| crystal | theory | remark | substitution energy (Ni taken from ferromagnetic solid Ni, Si returned to solid Si) [eV] |
|---|---|---|---|
| Ni in place of one Si atom 4.5 Å below the Mo/Si-terminated tetragonal MoSi2(110) surface | BEEF-vdW on rescaled rev-vdW-DF2 geometries | the same calculation in rev-vdW-DF2 missed its lab check on pure metals | 1.75 |